formula; symmetry; system; experiment; method; result
orthorhombic Al₄CO₄; Cmc2₁, No. 36; +1% uniaxial strain parallel to [100]; unstrained Al4CO4 (orthorhombic): refractive index 2.01 (at 589 nm, greatest principal value); r²SCANh; "lowest photon energy hν with α ≥ 10 μm⁻¹ 5.920 eV; optical reflectivity at a wavelength of 589 nm 7.681 %; refractive index n (λ = 589 nm) 1.767; extinction coefficient at 589 nm 0.000; refractive index n (λ = 193 nm) 2.177; extinction coefficient at 193 nm 0.189"
dreyerite (VBiO₄); -; +1.6% (100) biaxial strain; -; MACE-MPA-0 (machine-learned potential); "energy relative to the unstrained structure 5.843 meV/atom; mean biaxial stress (tension positive) 3.780 GPa"